Computed values

Task: estimate the r²SCAN+rVV10 result for an O atom (bonded to 3 Rh of the surface) of reacted RuO4 (split into O3Ru (on Rh) and O (on Rh)) on clean Rh(111) (θ = 1.01 nm⁻²) (remark: other products may be lower).
Answer: minimum O–Rh bond distance to the substrate 1.96 Å, longest O–Rh bond length to the surface 2.01 Å and height z (z = 0 at the top heavy atom of the adsorbate-free surface) 1.3 Å